Computed values

dhcp Al, neutral monovacancy (V_Al) (site 2 of 2), 48-atom simulation cell, with respect to the elemental phases by CHGNet 0.3.0 (machine-learned potential) → formation energy 0.17 eV
GdCuAs2 [P4/nmm, tetragonal] by DFT (PBE) (remark: doubtful) → spin polarisation near the Fermi level -0.04 %
SnMoS4 [P-6m2, hexagonal], Bi replacing Sn (Bi_Sn), -2% biaxial strain in the (0001) plane, 1/4 doping by vdW-DF-cx (remark: doubtful) → net spin moment of the cell 0.392 μB, largest spin moment on one atom 0.054 μB
Ba2N [R-3m], (11-20) surface, 5.9 Å film by MACE-MPA-0 (machine-learned potential) → surface energy 0.28 J/m²